Task: estimate the PBEsol+D3(BJ) result for monoclinic Ca$_2$AlGeAs (010) (P2$_1$/m) (film thickness 16.9 Å).
Answer: ionization potential 3.7 eV

Task: estimate the LDA result for a neutral F interstitial defect in trigonal MgHgZnSe$_3$ (P3m1) (supercell size: 24 atoms, reference: pure elements).
Answer: defect formation energy -3.0 eV

Task: estimate the r2SCAN result for Pd4CuSn (C2/m).
Answer: lattice constant a 4.645 Å, lattice constant b 8.750 Å and lattice constant c 4.624 Å

Q: What does PET-OMAD-S (machine-learned potential) give for orthorhombic Ti$_4$SiC$_2$ (Cmcm)?
A: The volume is 12 Å³ per atom.

Q: What does PBEsol give for orthorhombic PtTe$_5$ (100) (Cmmm) (film thickness 8.2 Å)?
A: The calculated band gap is 0.0 eV.

Task: estimate the vdW-DF3-opt1 result for trigonal CoCuIn$_3$ (11-20) (P3m1) (film thickness 8.8 Å) (remark: doubtful: it includes the strain energy of another functional's geometry).
Answer: surface energy 1.1 J/m²

Q: What does HSE06 give for a neutral vacancy on the Te sublattice in tetragonal CsRbTe (P4/nmm) (24-atom simulation cell)?
A: The calculated widest gap near the Fermi level is 1.609 eV and the calculated gap between filled and empty levels is 1.032 eV.

Task: estimate the r²SCAN+SOC result for the (110) surface of HgGeSb2 (I-42d) (6.7 Å film) (remark: doubtful: it includes the strain energy of another functional's geometry).
Answer: surface energy 0.4 J/m²

Q: What does PET-OMat-S (machine-learned potential) give for a Cr-on-Cu substitution in Heusler TiCu$_2$Al (substituted fraction x = 1/16)?
A: The substitution energy is 0.7 eV.

Task: estimate the r2SCAN result for a Sn-on-vanadium substitution in orthorhombic VSe (vanadium(II) selenide) (Cmcm) (substituted fraction x = 1/16).
Answer: net spin moment of the cell 3 μB and largest spin moment on one atom 2.575 μB

Task: estimate the PBEsol result for orthorhombic ordered Hg$_{0.4}$Zn$_{0.6}$Se$_{0.8}$Te$_{0.2}$ (010) (Imm2) (film thickness 6.3 Å).
Answer: surface energy 0.3 J/m²

Task: estimate the OFR2 result for a neutral N interstitial in ScIn4N5 (Cm) (30-atom cell).
Answer: net spin moment of the cell 1.074 μB and largest spin moment on one atom 0.384 μB

Q: What does PBEsol give for a neutral vacancy on the Pt sublattice (site 3 of 3) in orthorhombic Sr$_2$Pt$_4$Al$_3$Si (C222) (30-atom simulation cell)?
A: The mean outward shift of the defect site's first shell of neighbours is -0.059 Å and the largest shift of a host atom is 0.303 Å.

Q: What does HSE06 give for a slab cut parallel to the (110) plane of ordered NbW$_{0.5}$Mo$_{0.5}$ (ca. 9 Å thick, outermost molybdenum exchanged for tantalum)?
A: The density of states within about 0.2 eV of the Fermi level is 0.651 states/eV per atom.

Q: What does HISS give for a Rh-on-Mo substitution in rhombohedral moly disulfide (5% Rh-doped)?
A: The calculated widest gap near the Fermi level is 1.171 eV, the calculated gap between filled and empty levels is 1.171 eV, the net spin moment of the cell is 3 μB and the largest spin moment on one atom is 0.456 μB.

Task: estimate the OFR2 result for a Pb-on-Ag substitution (next to 8 Ag, 2 Al and 2 In) in tetragonal ordered Ag$_3$In$_{0.5}$Al$_{0.5}$ (P4/mmm) (substituted fraction x = 1/24) (remark: doubtful: it includes the strain energy of another functional's geometry).
Answer: substitution energy 0.9 eV

Q: What does PBEsol give for tetragonal RuIrO$_4$ (110) (I4$_1$md) (film thickness 6.7 Å)?
A: The surface energy is 2.0 J/m².

Task: estimate the r2SCAN result for a neutral Ni antisite on the Co site in trigonal Ti$_2$CoNi$_2$Si$_4$ (P3m1) (supercell size: 36 atoms, reference: pure elements).
Answer: defect formation energy -0.3 eV

Q: What does LDA give for orthorhombic TiRh$_5$ (Cmmm) (remark: doubtful: it includes the strain energy of another functional's geometry)?
A: The energy of formation is -0.4 eV per atom.

Task: estimate the PBEsol result for a neutral vacancy on the Nb sublattice in monoclinic KAl$_2$NbO$_6$ (C2/c) (40-atom simulation cell) (remark: doubtful: the cell isn't fully relaxed).
Answer: net spin moment of the cell 5 μB and largest spin moment on one atom 0.874 μB

Task: estimate the PBEsol result for the (11-20) surface of Cr2WMoN4 (P-6m2) (5.6 Å film) (remark: doubtful).
Answer: density of states within about 0.2 eV of the Fermi level 0.636 states/eV per atom, spin polarisation near the Fermi level -0.57 % and largest spin moment on one atom 1.589 μB

Measurements on Nb3FeS6 (P6322) find an ordered moment of 3.8 μB (for Fe, 4.2 K).
Task: estimate the PBEsol result for edgarite (Nb$_3$FeS$_6$).
Answer: density of states within about 0.4 eV of the Fermi level 0.378 states/eV per atom, spin polarisation near the Fermi level 4.56 % and largest spin moment on one atom 0.541 μB

Task: estimate the PBEsol+DMFT result for B-divanadium pentoxide (C2/c).
Answer: largest lasting moment of a d shell in the paramagnet 0.037 μB and largest instantaneous moment of a d shell 1.461 μB

Task: estimate the HSE06 result for hexagonal Nb$_2$RuAl$_3$ (P6$_3$/mmc).
Answer: volume 15 Å³ per atom

Task: estimate the HSE06 result for a neutral vacancy on the Cu sublattice in monoclinic CuSeO$_4$ (cupric selenate) (C2/c) (36-atom simulation cell).
Answer: calculated gap between filled and empty levels 0.097 eV, net spin moment of the cell 3 μB and largest spin moment on one atom 0.772 μB

Task: estimate the r²SCAN+rVV10 result for trigonal Cd$_2$ZnSe$_3$ (11-20) (P3m1) (film thickness 8.4 Å).
Answer: electron affinity 4.1 eV

Task: estimate the PBEsol+SOC result for monoclinic Ti$_2$Fe$_3$Pt$_4$ (001) (C2/m) (film thickness 7.7 Å).
Answer: density of states within about 0.2 eV of the Fermi level 0.934 states/eV per atom, largest spin moment on one atom 2.943 μB and largest orbital moment on one atom, in size 0.083 μB

Task: estimate the r²SCAN+D3(BJ) result for TeSePtS6 (Cm) (remark: doubtful: the cell and its end members may not have kept one structure).
Answer: energy of mixing from Te2PtS6 and Se2PtS6 in the C2/m structure 13.07 meV/atom

Task: estimate the r2SCAN result for a F-on-O substitution (next to 2 Al and 1 Pt) in tetragonal PtAlO$_4$ (I4$_1$md) (substituted fraction x = 1/16).
Answer: substitution energy -1.9 eV

Task: estimate the r2SCAN result for RuMn3S6 (R-3) (remark: not the ground state).
Answer: density of states within about 0.4 eV of the Fermi level 0.426 states/eV per atom, spin polarisation near the Fermi level 86.77 % and largest spin moment on one atom 3.925 μB

Task: estimate the PBEsol result for monoclinic BaGdS$_2$ (C2/m).
Answer: lattice constant a 7.082 Å, lattice constant b 4.091 Å, lattice constant c 7.416 Å, density 5.850 g/cm³, mean distance to the nearest neighbour 2.875 Å and mean distance from S to its 3 nearest neighbours 2.800 Å

Q: What does r2SCAN give for Ta substituting for Nb in ZrNbAlC (P63mc) (1 in 8)?
A: The density of states within about 0.4 eV of the Fermi level is 0.336 states/eV per atom.